Calculated properties

Crystal  Case  Method  Remark  Result
sinoite (disilicon dinitride oxide)  N on the O site (NO), net spin 2 μB at charge +1 and 1 μB at charge 0, in a metastable form at charge 0  HISS  this method missed its lab check  (+1/0) donor level above the valence band 0.72 eV; (+1/0) donor level below the conduction band 6.71 eV
Co(Me-amd)2 + SiH(CH3)3 thermal ALD process for Co on Co(0001)  doses: 10 Pa for 2 s then 100 Pa for 10 s, with 5 s purges, Me-amd: N,N'-dimethylacetamidinate  a mean-field microkinetic model on r2SCAN+rVV10//rev-vdW-DF2 (worse than guessing on published processes)  this model missed its lab check; the model has no sink for the precursor's carbon, so any that stays limits growth; the precursor may be bound too weakly, as this method favours another spin; saturation is unsure, as dense layers rebuild the surface; no growth of Co, with solid C favoured; that may be false, as this functional puts deposition too far uphill  net areal density of Co atoms added per cycle at 100 °C 0.00 atoms/nm²; net areal density of Co atoms added per cycle at 200 °C 0.00 atoms/nm²; net areal density of Co atoms added per cycle at 300 °C 0.00 atoms/nm²; net areal density of Co atoms added per cycle at 400 °C 0.00 atoms/nm²